Computed values

DFT-r2SCAN run on BaBeO₆Si₂ (space group P2₁) finished: ΔEf = -3.14 eV/atom